Within r2SCAN+rVV10, BiInSe2 (P63/mmc) is found to have a net magnetization of 0.00 μB per atom.
Within r2SCAN, Si2Se3 (C2) is found to have a net magnetization of 0.00 μB per atom.